Q: What does DLPNO-CCSD(T)/CBS//B3LYP-D4 plus ωB97M-V/SMD solvation give for the reaction in which HOCl oxidizes the Si-Si bond of the silicon model cluster Si(SiH3)(OH)2-SiH3 in water (3 further explicit waters, etchant at 1 mol/L, one-step oxidation) (remark: this method missed its lab check)?
A: The Gibbs energy of the reactant complex relative to the separated reactants (25 °C) is 23.6 kJ/mol, the Gibbs energy of the transition state relative to the separated reactants (2 Si-O bonds form, Si-Si breaks, O-Cl breaks and 2 H transfers, 25 °C) is 84.3 kJ/mol and the Gibbs energy of the product complex relative to the separated reactants (25 °C) is -461.7 kJ/mol.

Q: What does r2SCAN-D4/SMD//B3LYP-D4 give for cleavage of the Si–O bond in Si(CH3)(OH)2-OSiH3, a molecular model of low-k organosilicate glass, by the OH⁻ ion in water (2 further explicit waters, etchant at 1 mol/L, associative path) (remark: this method missed its lab check)?
A: The Gibbs energy of the reactant complex relative to the separated reactants (25 °C) is -20.8 kJ/mol, the Gibbs energy of the first transition state relative to the separated reactants (Si-O forms, 25 °C) is 33.3 kJ/mol, the Gibbs energy of the intermediate relative to the separated reactants (adduct, 25 °C) is 17.8 kJ/mol, the Gibbs energy of the second transition state relative to the separated reactants (Si-O breaks, 25 °C) is 27.0 kJ/mol and the Gibbs energy of the product complex relative to the separated reactants (25 °C) is -33.1 kJ/mol.

Q: What does r2SCAN-D4/SMD//B3LYP-D4 give for the aqueous oxidation of the Ge-Ge bond of Ge(GeH3)2(OH)-GeH3 (a cluster model of germanium) by H2O2 with F⁻ (3 further explicit waters, etchant at 1 mol/L, its parts already together, multistep oxidation) (remark: this method missed its lab check)?
A: The Gibbs energy of the reactant complex relative to the separated reactants (25 °C) is 5.2 kJ/mol, the Gibbs energy of the intermediate relative to the separated reactants (adduct, 25 °C) is 66.1 kJ/mol, the Gibbs energy of the second transition state relative to the separated reactants (Ge-O forms, Ge-Ge breaks, O-O breaks and H transfer, 25 °C) is 85.9 kJ/mol and the Gibbs energy of the product complex relative to the separated reactants (25 °C) is -347.2 kJ/mol.

Q: What does PBE0-D3(BJ)/SMD//B3LYP-D4 give for aqueous Si-Si hydrolysis in SiGe modeled as the SiF3-Si(SiH3)(GeH3)2 cluster (3 further explicit waters, in pure water, associative path) (remark: this method missed its lab check)?
A: The Gibbs energy of the reactant complex relative to the separated reactants (25 °C) is 28.7 kJ/mol, the Gibbs energy of the first transition state relative to the separated reactants (Si-O forms and H transfer, 25 °C) is 60.0 kJ/mol, the Gibbs energy of the intermediate relative to the separated reactants (adduct, 25 °C) is 8.2 kJ/mol, the Gibbs energy of the second transition state relative to the separated reactants (Si-Si breaks and 2 H transfers, 25 °C) is 71.3 kJ/mol and the Gibbs energy of the product complex relative to the separated reactants (25 °C) is -63.4 kJ/mol.

Task: estimate the ωB97M-V/C-PCM//B3LYP-D4 result for the aqueous cleavage of the Si-O bond of Si(OSiH3)(OH)2-OSiH3 (a cluster model of SiO2) by F⁻ (1 further explicit water, etchant at 1 mol/L, associative path) (remark: this method missed its lab check; with so few waters the separated reactants lie too high, so the etchant seems too reactive).
Answer: Gibbs energy of the reactant complex relative to the separated reactants (25 °C) -20.6 kJ/mol, Gibbs energy of the first transition state relative to the separated reactants (Si-F forms, 25 °C) 2.4 kJ/mol, Gibbs energy of the intermediate relative to the separated reactants (adduct, 25 °C) -15.0 kJ/mol, Gibbs energy of the second transition state relative to the separated reactants (Si-O breaks, 25 °C) 26.4 kJ/mol and Gibbs energy of the product complex relative to the separated reactants (25 °C) 1.6 kJ/mol

Q: What does DLPNO-CCSD(T)/CBS//B3LYP-D4 plus ωB97M-V/SMD solvation give for OH⁻-induced rupture of the Si-O linkage in the Si(OSiH3)(OH)2-OH cluster (a model of SiO2) in aqueous solution (3 further explicit waters, etchant at 1 mol/L, associative path) (remark: this method missed its lab check)?
A: The Gibbs energy of the reactant complex relative to the separated reactants (25 °C) is -14.4 kJ/mol, the Gibbs energy of the first transition state relative to the separated reactants (Si-O forms, 25 °C) is 39.3 kJ/mol, the Gibbs energy of the intermediate relative to the separated reactants (adduct, 25 °C) is 6.2 kJ/mol, the Gibbs energy of the second transition state relative to the separated reactants (Si-O breaks and H transfer, 25 °C) is 42.3 kJ/mol and the Gibbs energy of the product complex relative to the separated reactants (25 °C) is -14.9 kJ/mol.

Task: estimate the r2SCAN-D4/SMD//B3LYP-D4 result for the aqueous cleavage of the Sc-O bond of ScCl2(H2O)-OSc(OH)2(H2O) (a cluster model of Sc2O3) by F⁻ (3 further explicit waters, etchant at 1 mol/L, a path on which the metal first binds the new group) (remark: this method missed its lab check; includes the metal's uptake of water; the metal may hold too few waters; forms with a further bridge, which can be much lower, were left out).
Answer: Gibbs energy of the reactant complex relative to the separated reactants (25 °C) -86.7 kJ/mol, Gibbs energy of the first transition state relative to the separated reactants (Sc-F forms, 25 °C) -51.7 kJ/mol, Gibbs energy of the intermediate relative to the separated reactants (with the bond whole and a new group other than water on the metal, 25 °C) -117.3 kJ/mol, Gibbs energy of the second transition state relative to the separated reactants (Sc-O breaks and H transfer, 25 °C) -75.9 kJ/mol and Gibbs energy of the product complex relative to the separated reactants (25 °C) -92.9 kJ/mol

Task: estimate the PBE0-D3(BJ)/SMD//B3LYP-D4 result for aqueous-phase rupture of the Si-H bond of the Si model SiH2(SiH3)-H by HF accompanied by H3O⁺ (3 further explicit waters, etchant at 1 mol/L, its parts already together, direct path with no adduct) (remark: this method missed its lab check).
Answer: Gibbs energy of the reactant complex relative to the separated reactants (25 °C) 29.1 kJ/mol, Gibbs energy of the transition state relative to the separated reactants (Si-F forms, Si-H breaks and 3 H transfers, 25 °C) 95.5 kJ/mol and Gibbs energy of the product complex relative to the separated reactants (25 °C) -27.8 kJ/mol

Q: What does r2SCAN-D4/SMD//B3LYP-D4 give for Si-H bond oxidation by CH3CO3H with HF in aqueous solution, SiH(GeH3)2-H cluster model of SiGe (3 further explicit waters, etchant at 1 mol/L, its parts already together, one-step oxidation) (remark: this method missed its lab check)?
A: The Gibbs energy of the reactant complex relative to the separated reactants (25 °C) is 27.1 kJ/mol, the Gibbs energy of the transition state relative to the separated reactants (Si-O forms, H-O forms, Si-H breaks, O-O breaks and 4 H transfers, 25 °C) is 87.7 kJ/mol and the Gibbs energy of the product complex relative to the separated reactants (25 °C) is -387.1 kJ/mol.

Task: estimate the r2SCAN-D4/SMD//B3LYP-D4 result for aqueous In-O scission with HF as the etching species (In(OH)2(H2O)-OIn(OH)2(H2O) cluster for In2O3) (3 further explicit waters, etchant at 1 mol/L, a path on which the metal first binds the new group) (remark: this method missed its lab check; includes the metal's uptake of water; the metal may hold too few waters; forms with a further bridge, which can be much lower, were left out).
Answer: Gibbs energy of the reactant complex relative to the separated reactants (25 °C) -83.4 kJ/mol, Gibbs energy of the first transition state relative to the separated reactants (In-F forms, 25 °C) -52.5 kJ/mol, Gibbs energy of the second transition state relative to the separated reactants (In-O breaks, 25 °C) -60.9 kJ/mol and Gibbs energy of the product complex relative to the separated reactants (25 °C) -63.6 kJ/mol

Q: What does ωB97M-V/C-PCM//B3LYP-D4 give for Si-C bond cleavage of the Si(OH)3-CH2OH cluster by the HF2⁻ anion in aqueous solution (pristine or plasma-exposed low-k film model) (3 further explicit waters, etchant at 1 mol/L, associative path) (remark: this method missed its lab check)?
A: The Gibbs energy of the reactant complex relative to the separated reactants (25 °C) is 6.6 kJ/mol.

Q: What does ωB97M-V/C-PCM//B3LYP-D4 give for Hf–O bond cleavage of the Hf(OH)3–OAl(OH)2(H2O) cluster (a doped/mixed HfO2 model) by HF2⁻ in water (3 further explicit waters, etchant at 1 mol/L, a path on which the metal first binds the new group) (remark: this method missed its lab check; includes the metal's uptake of water; the metal may hold too few waters; forms with a further bridge, which can be much lower, were left out)?
A: The Gibbs energy of the reactant complex relative to the separated reactants (25 °C) is -112.5 kJ/mol, the Gibbs energy of the first transition state relative to the separated reactants (Hf-F forms, 25 °C) is -71.9 kJ/mol, the Gibbs energy of the second transition state relative to the separated reactants (Hf-F forms, 25 °C) is -106.6 kJ/mol and the Gibbs energy of the third transition state relative to the separated reactants (Hf-O breaks, 25 °C) is -142.1 kJ/mol.

Task: estimate the ωB97M-V/C-PCM//B3LYP-D4 result for aqueous Sn-O scission with HCl as the etching species (Sn(OH)F2-OSn(OH)3 cluster for SnO2) (3 further explicit waters, etchant at 1 mol/L, its parts already together, a path on which the metal first binds the new group) (remark: this method missed its lab check; includes the metal's uptake of water; the metal may hold too few waters; forms with a further bridge, which can be much lower, were left out).
Answer: Gibbs energy of the reactant complex relative to the separated reactants (25 °C) -130.6 kJ/mol, Gibbs energy of the first transition state relative to the separated reactants (Sn-Cl forms, 25 °C) -112.5 kJ/mol, Gibbs energy of the intermediate relative to the separated reactants (with the bond whole and a new group other than water on the metal, 25 °C) -199.0 kJ/mol, Gibbs energy of the second transition state relative to the separated reactants (Sn-O breaks, 25 °C) -136.2 kJ/mol and Gibbs energy of the product complex relative to the separated reactants (25 °C) -156.0 kJ/mol

Task: estimate the LC-ωPBE-D3(BJ)/SMD//B3LYP-D4 result for the aqueous cleavage of the Si-H bond of Si(SiH3)3-H (a cluster model of silicon) by HF (no further explicit waters, etchant at 1 mol/L, direct path with no adduct) (remark: this method missed its lab check).
Answer: Gibbs energy of the reactant complex relative to the separated reactants (25 °C) 16.0 kJ/mol, Gibbs energy of the transition state relative to the separated reactants (Si-F forms, Si-H breaks and H transfer, 25 °C) 179.1 kJ/mol and Gibbs energy of the product complex relative to the separated reactants (25 °C) -49.7 kJ/mol

Q: What does ωB97M-V/SMD//B3LYP-D4 give for the reaction of the HF2⁻ anion with Si(OH)3–N(CH3)SiH3 (model compound for SiCN) that cleaves the Si–N linkage in water (3 further explicit waters, etchant at 1 mol/L, associative path) (remark: this method missed its lab check)?
A: The Gibbs energy of the reactant complex relative to the separated reactants (25 °C) is 6.3 kJ/mol, the Gibbs energy of the first transition state relative to the separated reactants (Si-F forms, 25 °C) is 50.9 kJ/mol, the Gibbs energy of the intermediate relative to the separated reactants (adduct, 25 °C) is -12.0 kJ/mol, the Gibbs energy of the second transition state relative to the separated reactants (Si-N breaks, 25 °C) is -10.8 kJ/mol and the Gibbs energy of the product complex relative to the separated reactants (25 °C) is -37.3 kJ/mol.

Q: What does PBE0-D3(BJ)/SMD//B3LYP-D4 give for the reaction of NH2O⁻ with Ge(GeH3)3-H (a germanium cluster model) in water that breaks the Ge–H bond (3 further explicit waters, etchant at 1 mol/L, direct path with no adduct) (remark: this method missed its lab check)?
A: The Gibbs energy of the reactant complex relative to the separated reactants (25 °C) is 25.0 kJ/mol, the Gibbs energy of the transition state relative to the separated reactants (Ge-O forms, Ge-H breaks and H transfer, 25 °C) is 121.6 kJ/mol and the Gibbs energy of the product complex relative to the separated reactants (25 °C) is 49.0 kJ/mol.

Q: What does ωB97M-V/C-PCM//B3LYP-D4 give for aqueous Si-Cl bond breaking on post-halogen-etch Si (Si(SiH3)3-Cl cluster) with HF as the attacking species (1 further explicit water, etchant at 1 mol/L, associative path) (remark: this method missed its lab check)?
A: The Gibbs energy of the reactant complex relative to the separated reactants (25 °C) is 32.7 kJ/mol, the Gibbs energy of the intermediate relative to the separated reactants (adduct, 25 °C) is 58.4 kJ/mol and the Gibbs energy of the product complex relative to the separated reactants (25 °C) is 39.2 kJ/mol.

Q: What does PBE0-D3(BJ)/SMD//B3LYP-D4 give for bond-breaking attack by aqueous H2O2, whose O–O bond stays intact, on the Sc–O bond of the Sc-silicate model cluster Sc(OH)2(H2O)–OSi(OH)3 (3 further explicit waters, etchant at 1 mol/L, a path on which the metal first binds the new group) (remark: this method missed its lab check; includes the metal's uptake of water; the metal may hold too few waters; forms with a further bridge, which can be much lower, were left out)?
A: The Gibbs energy of the reactant complex relative to the separated reactants (25 °C) is -45.0 kJ/mol, the Gibbs energy of the first transition state relative to the separated reactants (Sc-O forms, 25 °C) is -14.0 kJ/mol, the Gibbs energy of the first intermediate relative to the separated reactants (with the bond whole and a new group other than water on the metal, 25 °C) is -32.5 kJ/mol, the Gibbs energy of the second transition state relative to the separated reactants (2 H transfers, 25 °C) is -18.7 kJ/mol, the Gibbs energy of the second intermediate relative to the separated reactants (with the bond whole and a new group other than water on the metal, 25 °C) is -42.9 kJ/mol and the Gibbs energy of the third transition state relative to the separated reactants (2 H transfers, 25 °C) is -17.7 kJ/mol.

Q: What does PBE0-D3(BJ)/SMD//B3LYP-D4 give for the aqueous cleavage of the Ti-O bond of Ti(OH)3-OTi(OH)3 (a cluster model of TiO2) by HF (4 further explicit waters, etchant at 1 mol/L, a path on which the metal first binds the new group) (remark: this method missed its lab check; includes the metal's uptake of water; the metal may hold too few waters; forms with a further bridge, which can be much lower, were left out)?
A: The Gibbs energy of the reactant complex relative to the separated reactants (25 °C) is 9.4 kJ/mol, the Gibbs energy of the first transition state relative to the separated reactants (Ti-F forms, 25 °C) is 26.7 kJ/mol, the Gibbs energy of the intermediate relative to the separated reactants (with the bond whole and a new group other than water on the metal, 25 °C) is -22.6 kJ/mol, the Gibbs energy of the second transition state relative to the separated reactants (Ti-O breaks, 25 °C) is 19.7 kJ/mol and the Gibbs energy of the product complex relative to the separated reactants (25 °C) is 11.6 kJ/mol.

Q: What does PBE0-D3(BJ)/SMD//B3LYP-D4 give for aqueous Si-Ge scission with HF as the etching species (SiF3-Ge(GeH3)3 cluster for SiGe) (3 further explicit waters, etchant at 1 mol/L, associative path) (remark: this method missed its lab check)?
A: The Gibbs energy of the reactant complex relative to the separated reactants (25 °C) is 35.1 kJ/mol, the Gibbs energy of the first intermediate relative to the separated reactants (adduct, 25 °C) is 11.2 kJ/mol, the Gibbs energy of the second transition state relative to the separated reactants (Si-Ge breaks, 25 °C) is 75.8 kJ/mol, the Gibbs energy of the second intermediate relative to the separated reactants (with the bond broken and a new group on the center, 25 °C) is 71.7 kJ/mol, the Gibbs energy of the third transition state relative to the separated reactants (Si-O forms and H transfer, 25 °C) is 72.3 kJ/mol and the Gibbs energy of the product complex relative to the separated reactants (25 °C) is -52.0 kJ/mol.

Task: estimate the r2SCAN-D4/SMD//B3LYP-D4 result for Si(OSiH3)2(OH)–CH3 + HF·H3O⁺ (aqueous Si–C cleavage, low-k OSG cluster model) (3 further explicit waters, etchant at 1 mol/L, its parts already together, associative path) (remark: this method missed its lab check).
Answer: Gibbs energy of the reactant complex relative to the separated reactants (25 °C) 22.8 kJ/mol, Gibbs energy of the first transition state relative to the separated reactants (Si-F forms and 3 H transfers, 25 °C) 70.8 kJ/mol, Gibbs energy of the intermediate relative to the separated reactants (adduct, 25 °C) 43.1 kJ/mol, Gibbs energy of the second transition state relative to the separated reactants (Si-C breaks and 2 H transfers, 25 °C) 152.4 kJ/mol and Gibbs energy of the product complex relative to the separated reactants (25 °C) -83.4 kJ/mol

Task: estimate the LC-ωPBE-D3(BJ)/SMD//B3LYP-D4 result for the aqueous Si(SiH3)3–F + H2O reaction (Si–F cleavage, cluster model of Si following a halogen etch) (4 further explicit waters, in pure water, associative path) (remark: this method missed its lab check).
Answer: Gibbs energy of the reactant complex relative to the separated reactants (25 °C) 23.1 kJ/mol, Gibbs energy of the first intermediate relative to the separated reactants (adduct, 25 °C) 31.2 kJ/mol, Gibbs energy of the second intermediate relative to the separated reactants (adduct, 25 °C) 72.3 kJ/mol and Gibbs energy of the product complex relative to the separated reactants (25 °C) 30.2 kJ/mol

Task: estimate the ωB97M-V/SMD//B3LYP-D4 result for the Si(SiH3)(OH)2-SiH3 + HO2⁻ reaction in water (Si–Si bond oxidation, silicon cluster model) (6 further explicit waters, etchant at 1 mol/L, multistep oxidation) (remark: this method missed its lab check).
Answer: Gibbs energy of the reactant complex relative to the separated reactants (25 °C) -16.6 kJ/mol, Gibbs energy of the first transition state relative to the separated reactants (Si-O forms, 25 °C) 15.4 kJ/mol, Gibbs energy of the intermediate relative to the separated reactants (adduct, 25 °C) -4.5 kJ/mol, Gibbs energy of the second transition state relative to the separated reactants (Si-O forms, Si-Si breaks, O-O breaks and H transfer, 25 °C) 16.8 kJ/mol and Gibbs energy of the product complex relative to the separated reactants (25 °C) -559.8 kJ/mol

Q: What does r2SCAN-D4/SMD//B3LYP-D4 give for the oxidative attack of aqueous ClO⁻ on the Si–Ge bond of the Si(OH)3–GeH3 cluster model of SiGe (3 further explicit waters, etchant at 1 mol/L, one-step oxidation) (remark: this method missed its lab check)?
A: The Gibbs energy of the reactant complex relative to the separated reactants (25 °C) is 5.0 kJ/mol, the Gibbs energy of the transition state relative to the separated reactants (Si-O forms, Ge-O forms, Si-Ge breaks and O-Cl breaks, 25 °C) is 33.8 kJ/mol and the Gibbs energy of the product complex relative to the separated reactants (25 °C) is -438.0 kJ/mol.

Task: estimate the r2SCAN-D4/SMD//B3LYP-D4 result for Si–O bond cleavage in Si(OH)F2-OH by H3PO4 with H3O⁺ in aqueous solution (3 further explicit waters, etchant at 1 mol/L, its parts already together, associative path) (remark: this method missed its lab check).
Answer: Gibbs energy of the reactant complex relative to the separated reactants (25 °C) 24.1 kJ/mol, Gibbs energy of the first transition state relative to the separated reactants (Si-O forms, 25 °C) 44.2 kJ/mol, Gibbs energy of the first intermediate relative to the separated reactants (adduct, 25 °C) 20.9 kJ/mol, Gibbs energy of the second transition state relative to the separated reactants (H transfer, 25 °C) 37.0 kJ/mol, Gibbs energy of the second intermediate relative to the separated reactants (adduct, 25 °C) 35.4 kJ/mol and Gibbs energy of the third transition state relative to the separated reactants (Si-O breaks, 25 °C) 44.1 kJ/mol

Q: What does PBE0-D3(BJ)/SMD//B3LYP-D4 give for the aqueous cleavage of the Ge-O bond of Ge(GeH3)(OH)2-OGeH3 (a cluster model of germanium's native oxide) by acid hydrolysis with H3O⁺ (3 further explicit waters, etchant at 1 mol/L, associative path) (remark: this method missed its lab check; probably too high, as the hydronium must stay beside the bond)?
A: The Gibbs energy of the reactant complex relative to the separated reactants (25 °C) is 8.9 kJ/mol, the Gibbs energy of the first transition state relative to the separated reactants (Ge-O forms and H transfer, 25 °C) is 39.6 kJ/mol, the Gibbs energy of the intermediate relative to the separated reactants (adduct, 25 °C) is 43.6 kJ/mol, the Gibbs energy of the second transition state relative to the separated reactants (Ge-O breaks and H transfer, 25 °C) is 40.5 kJ/mol and the Gibbs energy of the product complex relative to the separated reactants (25 °C) is 25.9 kJ/mol.

Q: What does ωB97M-V/C-PCM//B3LYP-D4 give for the aqueous cleavage of the Si-O bond of Si(OH)2-O in the ring Si(OH)2O(SiH2O)3 (a cluster model of SiO2) by HF with H3PO4 (3 further explicit waters, etchant at 1 mol/L, its parts already together, associative path) (remark: this method missed its lab check)?
A: The Gibbs energy of the reactant complex relative to the separated reactants (25 °C) is 31.2 kJ/mol, the Gibbs energy of the first transition state relative to the separated reactants (Si-F forms and H transfer, 25 °C) is 65.5 kJ/mol, the Gibbs energy of the intermediate relative to the separated reactants (adduct, 25 °C) is 52.0 kJ/mol and the Gibbs energy of the product complex relative to the separated reactants (25 °C) is 14.2 kJ/mol.

Q: What does PBE0-D3(BJ)/SMD//B3LYP-D4 give for the aqueous cleavage of the Ge-H bond of Ge(SiH3)3-H (a cluster model of SiGe) by acid hydrolysis with H3O⁺ (3 further explicit waters, etchant at 1 mol/L, direct path with no adduct) (remark: this method missed its lab check)?
A: The Gibbs energy of the reactant complex relative to the separated reactants (25 °C) is 32.1 kJ/mol, the Gibbs energy of the transition state relative to the separated reactants (Ge-O forms, Ge-H breaks and H transfer, 25 °C) is 149.3 kJ/mol and the Gibbs energy of the product complex relative to the separated reactants (25 °C) is 47.5 kJ/mol.

Q: What does PBE0-D3(BJ)/SMD//B3LYP-D4 give for Cl⁻-mediated splitting of In(OH)2(H2O)-OIn(OH)2(H2O) (In2O3 model cluster) at its In–O bond under aqueous conditions (3 further explicit waters, etchant at 1 mol/L, a path on which the metal first binds the new group) (remark: this method missed its lab check; includes the metal's uptake of water; the metal may hold too few waters; forms with a further bridge, which can be much lower, were left out)?
A: The Gibbs energy of the reactant complex relative to the separated reactants (25 °C) is -30.7 kJ/mol, the Gibbs energy of the first transition state relative to the separated reactants (In-Cl forms, 25 °C) is -20.8 kJ/mol, the Gibbs energy of the intermediate relative to the separated reactants (with the bond whole and a new group other than water on the metal, 25 °C) is -47.3 kJ/mol and the Gibbs energy of the second transition state relative to the separated reactants (In-O breaks, 25 °C) is -12.0 kJ/mol.

Q: What does r2SCAN-D4/SMD//B3LYP-D4 give for Si-O bond rupture in Si(OH)2F-OH by HF accompanied by HCl in aqueous solution (3 further explicit waters, etchant at 1 mol/L, its parts already together, associative path) (remark: this method missed its lab check)?
A: The Gibbs energy of the reactant complex relative to the separated reactants (25 °C) is 11.1 kJ/mol, the Gibbs energy of the first transition state relative to the separated reactants (Si-F forms and H transfer, 25 °C) is 40.6 kJ/mol, the Gibbs energy of the first intermediate relative to the separated reactants (adduct, 25 °C) is 19.6 kJ/mol, the Gibbs energy of the second intermediate relative to the separated reactants (adduct, 25 °C) is 10.8 kJ/mol, the Gibbs energy of the third transition state relative to the separated reactants (Si-O breaks, 25 °C) is 15.8 kJ/mol and the Gibbs energy of the product complex relative to the separated reactants (25 °C) is -10.4 kJ/mol.

Q: What does ωB97M-V/SMD//B3LYP-D4 give for the aqueous cleavage of the Si-O bond of Si(OH)3-OB(OH)3⁻ (a cluster model of borosilicate glass) by OH⁻ with N(CH3)4⁺ (3 further explicit waters, etchant at 1 mol/L, its parts already together, associative path) (remark: this method missed its lab check)?
A: The Gibbs energy of the reactant complex relative to the separated reactants (25 °C) is -15.6 kJ/mol, the Gibbs energy of the first transition state relative to the separated reactants (Si-O forms and H transfer, 25 °C) is 48.5 kJ/mol, the Gibbs energy of the intermediate relative to the separated reactants (adduct, 25 °C) is 28.0 kJ/mol, the Gibbs energy of the second transition state relative to the separated reactants (Si-O breaks and H transfer, 25 °C) is 43.6 kJ/mol and the Gibbs energy of the product complex relative to the separated reactants (25 °C) is -5.9 kJ/mol.

Q: What does PBE0-D3(BJ)/SMD//B3LYP-D4 give for the reaction in which aqueous H2O2 retains its O–O bond while splitting the Hf–N bond of a Hf(OH)3-NH2 cluster mimicking an oxidized hafnium nitride surface (3 further explicit waters, etchant at 1 mol/L, a path on which the metal first binds the new group) (remark: this method missed its lab check; includes the metal's uptake of water; the metal may hold too few waters)?
A: The Gibbs energy of the reactant complex relative to the separated reactants (25 °C) is -112.7 kJ/mol, the Gibbs energy of the first transition state relative to the separated reactants (Hf-O forms, 25 °C) is -72.0 kJ/mol, the Gibbs energy of the first intermediate relative to the separated reactants (with the bond whole and a new group other than water on the metal, 25 °C) is -97.8 kJ/mol, the Gibbs energy of the second transition state relative to the separated reactants (2 H transfers, 25 °C) is -79.8 kJ/mol, the Gibbs energy of the second intermediate relative to the separated reactants (with the bond whole and a new group other than water on the metal, 25 °C) is -112.5 kJ/mol and the Gibbs energy of the third transition state relative to the separated reactants (2 H transfers, 25 °C) is -102.1 kJ/mol.